DFT results

* clean Ge(100)-p(2×2) surface with asymmetric dimers, C atom (in C6H18N3Ti; bonded to 3 H and N; one of 6 alike) of the adsorbed product of the step Ti(NMe2)4 → Ti(NMe2)3* + NMe2*, θ = 0.78 nm⁻²: r²SCAN+rVV10 (remark: the product may have lower forms) smallest bond length d(C–H) 1.09 Å, max. C-H bond distance 1.10 Å, C-N bond distance 1.46 Å, height along the surface normal, measured from the adsorbate-free slab's topmost heavy atom 1.9 Å
* bare wurtzite ZnO(10-10), ordered monolayer of the alcohol C12H26O (R-OH → RO* + H*, R = dodecyl, H* on a surface anion), 4.47 molecules per nm², 3 per cell: rev-vdW-DF2 (remark: this kind of calculation missed its lab check; protons moved, so the layer isn't quite the equation's product) monolayer thickness (top atom of the uncoated surface to top atom of the molecules, excluding H) 13.3 Å
* amorphous In-Ga-Zn oxide (In:Ga:Zn = 5:1:3), Ga atom (neighbours O at 1.81, 1.82 and 1.85 Å; H at 1.65 Å; nearest metal Zn at 3.07 Å; 1.65 Å from the defect) at an O vacancy holding one H (charge +1; as H on metal; the missing O was bonded to 1 In, 1 Ga and 1 Zn; nearest metals Ga at 1.7 Å, Zn at 1.8 Å, In at 2.3 Å, Zn at 3.4 Å and In at 3.5 Å): LAK ΔSCF on r²SCAN geometries (remark: not checked against measurements; a learned potential made the glass; without the cell's charged background, about 0.2 eV higher per unit of positive charge) Ga 2p chemical shift in binding energy, referenced to the average of all Ga sites in the defect-free film 0.25 eV
* bare Ir(111), band of the skeletal bend at C bonded to three Ir and O (mixed with the antisymmetric Ir-C stretch of C bonded to three Ir and O; skeletal bend at Ir bonded to C and 9 Ir; one mode per cell) at the reacting site after the step CoCp(CO)2 → Co(C5H5)(CO)* + CO*, 1.0 nm² cell: r²SCAN+rVV10 (remark: not checked against measurements; the product may have lower forms) infrared intensity per cell for polarization perpendicular to the surface 0.2 km/mol
* monoclinic HfO2 in P2_1/c, point defect B_i: r²SCAN with HSE06 band edges (remark: a lower state may be missing; the host's gap may be too narrow) (-/3-) thermodynamic transition level above the valence band edge 4.82 eV, (-/3-) thermodynamic transition level below the conduction band edge 0.86 eV
* rhombohedral LaAlO3 in R-3c, N on O's site, net spin 1 μB at charge +4 and 0 μB at charge +3: HISS (remark: it has rearranged away from the named sites; such values missed their lab check) classical (Franck-Condon) emission energy for radiative electron capture at charge +4 3.38 eV, vertical valence-band-to-defect transition energy, initial charge +4 2.77 eV
* corundum (Al2O3), Ga_Al–Y_Al center, charge 0, atom: Y with 6 O at 2.07 to 2.28 Å, part of the defect: r²SCAN ΔSCF (remark: such values missed their lab check, which had only other elements) Y 3d BE shift referenced to the yttrium-on-aluminum defect with charge 0 -0.01 eV, Y 3d initial-state CLS vs. Y_Al (q = 0) -0.02 eV, final-state component of the Y 3d CLS (vs. Y_Al with q = 0) 0.01 eV
* tetragonal SrTiO3 in I4/mcm, point defect Pd_Ti, spin-polarized, total moment 0 μB at charge state 0 and 1 μB at charge state -1: r²SCAN + one-dimensional multiphonon theory with HSE06 coupling (remark: depends on the cell's size; may include a distortion of the host itself; such values missed their lab check badly, and real capture can be far faster) direct MPE electron capture cross section at 300 K (initial charge 0) 1.4e-17 cm²
* Al(MeCp)Cl2 adsorbed on Al-terminated D023-ZrAl3(110): rev-vdW-DF2 (remark: this method missed its lab check on binding energies) harmonic-oscillator adsorption free energy at 10 Pa, 200 °C -1.02 eV, harmonic-oscillator adsorption free energy at 10 Pa, 300 °C -0.74 eV, harmonic-oscillator adsorption free energy at 10 Pa, 400 °C -0.47 eV
* atomic O adsorbed on Ru(10-15) precovered with 1.8 PhEt per nm², 1.69 nm² cell, PhEt: ethylbenzene: rev-vdW-DF2 (remark: this method missed its lab check on clean surfaces) formation energy referenced to gas-phase H2O and H2 -0.88 eV
* CH3NCH on η2-CuAl(001), Al/Cu termination, axes chosen so that b < c < a: RPBE//rev-vdW-DF2 (remark: the same calculation in rev-vdW-DF2 missed its lab check) E_f [CH4(g)/NH3(g)/H2(g) reference] 2.45 eV
* amorphous gallium zinc oxide with an atomic Ga:Zn ratio of 2:1, O atom (bonded to 2 Ga and 1 Zn at 1.83 to 1.94 Å) (the higher in coupling of 2 such), defect-free, melt-quenched sample 4: HSE06 on r²SCAN geometries (remark: such values missed their lab check; a learned potential made the glass) electric quadrupole coupling constant C_Q of the O-17 nucleus 5.96 MHz
* aqueous etching of the Si-P bond in a SiF3-PH2 cluster modelling P-doped silicon by anionic OH⁻, 3 added explicit waters, c(etchant) = 1 mol/L, along the associative path: ωB97M-V/SMD//B3LYP-D4 (remark: this method missed its lab check; the change with temperature is unreliable) ΔG‡(80 °C, largest rise from reactants or any earlier minimum) 56.0 kJ/mol, log10 k (Eyring, per bond, k in s⁻¹, 80 °C, 1 M etchant) 4.6
* (0001)-oriented wurtzite Al0.67Sc0.33N between short-circuited titanium-terminated TiN(111) electrodes, 8 cation planes thick, ordered alloy with zigzag chains of the rarer cation, rock-salt TiN strained to fit the film, single domain, with Si in place of all the outermost cations at its top interface, polarized toward the top interface, planes counted from the interface that the polarization points away from: r²SCAN+rVV10 (remark: not checked against measurements; the electrode is strained by up to 5.6%) out-of-plane polar offset Δz(cation–anion) at cation plane 7 0.59 Å, out-of-plane polar offset Δz(cation–anion) at cation plane 8 0.73 Å
* BP in F-43m, [100] tensile deformation with full transverse and shear relaxation: r2SCAN meta-GGA B-P bond length (most elongated bond of this type) under a tensile strain of 12.5% 2.034 Å, B-P bond length (most elongated bond of this type) under a tensile strain of 15% 2.051 Å, B-P bond length (most elongated bond of this type) under a tensile strain of 17.5% 2.069 Å, B-P bond length (most elongated bond of this type) under a tensile strain of 20% 2.089 Å, B-P bond length (most elongated bond of this type) under a tensile strain of 22.5% 2.109 Å, B-P bond length (most elongated bond of this type) under a tensile strain of 25% 2.130 Å
* F-covered Si(100)-p(2×1) with all dimers doubly occupied (one F per dimer Si), C atom (in C8H24N4Ta; bonded to 3 H and N; one of 8 alike) of reacted Ta(NMe2)5 (split into C8H24FN4Ta (with F from the slab, with no bond to the surface) and C2H6N (on Si)), θ = 0.85 nm⁻²: HSE06 ΔSCF on r²SCAN+rVV10 geometries (remark: not checked against measurements; other products may be lower) C 1s binding energy shift with respect to C bonded to 3 H and N in gaseous pentakis(dimethylamido)tantalum 0.38 eV
* α-AlF3, substitutional Bi impurity at the Al site: DD-RSH-CAM 300 K emission peak width (FWHM) for capture of a CBM electron by the +1 charge state 1.05 eV
* F on N's site with added H near the interface of Si3N4 on the polar faces of GaN, 3.2 Å into the GaN from interface 1, the Ga face, (0001), of GaN against Si3N4: HSE06 hybrid DFT (remark: one site in one model) net spin magnetic moment in charge state +1 0.00 μB
* In at the Rh(111)/α-quartz SiO2(0001) coincidence interface with O-terminated SiO2, area per solute 0.81 nm², supercell with 13:4 surface cells, rotation angle 13.9°, in-plane strains in SiO2 of -1.5% and -1.5%: RPBE (remark: the same calculation in r2SCAN missed its lab check; an idealized interface, with no sites tried inside the SiO2; the fracture surfaces are metastable; the bare oxygen-rich face may have a lower form) Δ(2γ_int) per solute atom in the Rice-Wang model, solute on the Rh fracture surface (negative = embrittling) -0.93 eV
* one Sc atom on free-standing monolayer 1H-WSe2 with two neighbouring empty Se columns: rev-vdW-DF2 on r²SCAN+rVV10 geometries (remark: not checked against measurements; leaving the opening costs more) energy barrier for passing through the monolayer from the landing site 1.13 eV, permeation barrier across the sheet, referenced to the lowest-energy site 1.23 eV
* NbAl3 in I4/mmm, point defect Cl_i, a further low-energy site, Cl surrounded by 3 Al and 2 Nb, offset 1.35 Å from the closest undisplaced Al position: PBEsol on rescaled r²SCAN geometries (remark: not checked against measurements) ZPE-uncorrected site energy measured from the r2SCAN-preferred chlorine site (coordination of 5 Al and 1 Nb) 0.05 eV
* surface step Ti(CH3)Cl3* + H* → Ti(CH3)Cl2* + HCl* on the Si-terminated (111) surface of C54 TiSi2 with 17.6 pre-adsorbed H per nm², lateral cell area: 1.36 nm²: harmonic transition-state theory on optB88-vdW//rev-vdW-DF2 (remark: the same calculation in rev-vdW-DF2 missed its lab check on clean surfaces' barriers; the surface itself rearranges; the layer rearranges into a higher form than its reference, and a lower one may exist; it may split as it lands; the layer has a lower arrangement that the search missed; the barrier may be far too high, as the path may not begin at the reactant's lowest pose; the search may have missed a lower arrangement of the layer; may include a further rebuilding of the surface; may be too fast, as any rise to the separated fragments isn't counted) common logarithm of the rate constant of the forward reaction in s⁻¹ per site, at 200 °C and unit coverages -18.2, common logarithm of the rate constant of the forward reaction in s⁻¹ per site, at 300 °C and unit coverages -12.5, common logarithm of the rate constant of the forward reaction in s⁻¹ per site, at 400 °C and unit coverages -8.5
* the reaction SiH3CH3* → SiH2CH3* + H* on Si-terminated MnP-type RhSi(011) (axes b < a < c) precovered with 10.1 F per nm², 1.58 nm² cell: harmonic transition-state theory on RPBE//rev-vdW-DF2 (remark: the layer has a lower arrangement that the search missed; the surface itself rearranges; counts from the reactant's rearranged layer; may include a further rebuilding of the surface; the barrier may be too low, as DFT didn't follow the whole path; any barrier to entering the layer is left out) log10 of the unblocked reaction probability per gas-surface encounter at 300 °C (no blocking by the layer) -7.9
* β-phase Ga2O3 (010) facet with a hydroxyl layer of 5.8 terminally bound and 5.8 bridge-bonded OH per nm², Hf atom (in C11H25HfN3; bonded to 3 N and 5 C, and to O of the surface) of reacted HfCp(NMe2)3 (turned into C11H25HfN3 (with H2 from the slab, on O)), θ = 0.73 nm⁻²: r²SCAN+rVV10 (remark: other products may be lower) smallest bond length d(Hf–N) 2.08 Å, max. Hf-N bond distance 2.43 Å, smallest bond length d(Hf–C) 2.47 Å, max. Hf-C bond distance 2.54 Å, adsorbate–surface Hf–O bond length 1.94 Å, height along the surface normal, measured from the adsorbate-free slab's topmost heavy atom 1.7 Å